Simulation summary

| Formula | Space group | Functional | Formation energy from the elements [eV atom⁻¹] |
|---|---|---|---|
| Cs3OCl | I4/mcm | DFT (PBEsol) | -1.40 |